Simulation summary

1T-PtSe2 (space group No. 164) by PBEsol (remark: doubtful: it includes the strain energy of another functional's geometry) -> formation energy -0.40 eV/atom
CsKNaAlH6 (space group No. 216) by PBEsol -> formation energy -0.27 eV/atom